Calculated properties

amorphous SiO2 film surface with an areal OH density of 4.1/nm², reaction [C4H12NSi]* + RuCpEt(CO)2 → [C4H12NSi]Ru(C5H5)Et(CO)* + CO (RuCpEt(CO)2 = dicarbonyl(cyclopentadienyl)(ethyl)ruthenium) at a full inhibitor layer of bis(dimethylamino)dimethylsilane (bound by SiMe2(NMe2)2 + H* → SiC4H12N* + C2H7N; 2.1 per nm²), less one molecule per cell,, lateral cell area: 1.45 nm² / ωB97M-V//r2SCAN+rVV10 (remark: not checked against measurements; one patch of a glass that a learned potential made; the reference layer relaxed to a lower form; the slab has a lower form) / ΔE_rxn (separated reactants → adsorbed products): 0.56 eV / ΔE_rxn (separated reactants → separated products): 0.78 eV
bare (0001) face of cobalt, reaction C4H7O* → C3H7* + CO* at a full inhibitor layer of butanal (bound by butanal → C4H7O* + ½ H2; 6.1 per nm²), lateral cell area: 1.47 nm² / transition-state theory on optB88-vdW//r2SCAN+rVV10 (remark: r2SCAN+rVV10 missed its lab check on layers' densities and losses; with estimated vibrations) / E_a(forward, 250 °C) in the Arrhenius rate law: 1.14 eV / log10 of the forward rate constant in s⁻¹ at 250 °C: 2.6 / log10 of the forward rate per site in s⁻¹ at 250 °C, ignoring the reverse reaction: 2.6
bare (0001) face of ruthenium, reaction C8H20NSi* → CH2* + C7H18NSi* at a full inhibitor layer of butyl(dimethylamino)dimethylsilane (bound by SiMe2(nBu)(NMe2) → SiC8H20N* + ½ H2; 1.9 per nm²), lateral cell area: 1.57 nm² / transition-state theory on rev-vdW-DF2//r2SCAN+rVV10 (remark: r2SCAN+rVV10 missed its lab check on layers' densities and losses; with estimated vibrations) / E_a(forward, 250 °C) in the Arrhenius rate law: 0.25 eV / log10 of the forward rate constant in s⁻¹ at 250 °C: 10.3 / log10 of the forward rate per site in s⁻¹ at 250 °C, ignoring the reverse reaction: 10.3
bare (111) face of copper, reaction [C4H9S]* + SiH(NMe2)3 → NMe2* + [C4H9S]SiH(NMe2)2 (SiH(NMe2)3 = tris(dimethylamino)silane) at a full inhibitor layer of butanethiol (bound by BuSH → C4H9S* + ½ H2; 6.1 per nm²), less one molecule per cell,, 1.48 nm² slab cell, gas phase at 10 Pa / transition-state theory on r2SCAN+rVV10 (remark: not checked against measurements; from a constrained structure, not a true saddle; the final products' energy is unknown; with estimated vibrations) / log10(r_net / s⁻¹) per site at 150 °C, competing reactions neglected: -36.9 / log10(r_net / s⁻¹) per site at 250 °C, competing reactions neglected: -30.3 / log10(r_net / s⁻¹) per site at 350 °C, competing reactions neglected: -25.8